First-principles data

## bare NiSi(010), in the setting Pnma, whose b is the shortest axis, C atom (in CF2; bonded to 2 F, and to 2 Si of the surface) of reacted CF3 (split into CF2 (on Si) and F (on Si)), coverage 0.89 per nm²
r²SCAN+rVV10 results
remark: the thin slab distorts; the surface is metastable, as it has a lower form; other products may be lower
shortest bond length C-F: 1.35 Å
longest bond length C-F: 1.41 Å
shortest bond length C-Si (to the surface): 1.99 Å
longest bond length C-Si (to the surface): 2.01 Å
height above the adsorbate-free surface's top heavy atom: 1.3 Å

## bare TiN (100) substrate, C atom (bonded to 3 F and C) of intact adsorbed CF3COOH, 0.86 nm⁻² coverage
r²SCAN+rVV10 results
remark: at best metastable, as a reacted form is lower
shortest bond length C-F: 1.32 Å
longest bond length C-F: 1.37 Å
bond length C-C: 1.54 Å
height above the adsorbate-free surface's top heavy atom: 2.6 Å

## hydroxylated monoclinic HfO2(-111), with 2.3 terminal OH and 2.3 bridging OH per nm², C atom (in C2F3O2; bonded to 3 F and C) of the adsorbed product of the step OH* + CF3COOH → O2CCF3* + H2O, coverage 0.76 per nm²
r²SCAN+rVV10 results
remark: the product may have lower forms
shortest bond length C-F: 1.33 Å
longest bond length C-F: 1.35 Å
bond length C-C: 1.55 Å
height above the adsorbate-free surface's top heavy atom: 2.3 Å

## clean (111) surface of copper, C atom (bonded to 3 F and C; one of 2 alike) of intact adsorbed hexafluoroacetylacetone (enol), 1.14 nm⁻² coverage
r²SCAN+rVV10 results
shortest bond length C-F: 1.34 Å
longest bond length C-F: 1.35 Å
bond length C-C: 1.52 Å
height above the adsorbate-free surface's top heavy atom: 3.0 Å

## clean (111) surface of iridium, C atom (bonded to 2 F and C, and to Ir of the surface; one of 2 alike) of intact adsorbed hexafluorobutadiene, 0.98 nm⁻² coverage
r²SCAN+rVV10 results
shortest bond length C-F: 1.35 Å
longest bond length C-F: 1.39 Å
bond length C-C: 1.53 Å
bond length C-Ir (to the surface): 2.07 Å
height above the adsorbate-free surface's top heavy atom: 2.0 Å

## H-terminated Si(111) (one H per top-layer Si atom), C atom (in C5H3F6O2; bonded to 3 F and C; one of 2 alike) of reacted hexafluoroacetylacetone (enol) (turned into C5H3F6O2 (with H from the slab, on Si)), 0.87 nm⁻² coverage
r²SCAN+rVV10 results
remark: other products may be lower
shortest bond length C-F: 1.34 Å
longest bond length C-F: 1.35 Å
bond length C-C: 1.51 Å
height above the adsorbate-free surface's top heavy atom: 4.4 Å